Calculated properties

- InAlAg₂Se₄ (C2): PET-OMat-S (machine-learned potential) alloy formation enthalpy from the I-42d parent compounds AgInSe₂ and AgAlSe₂ 0.869 meV/atom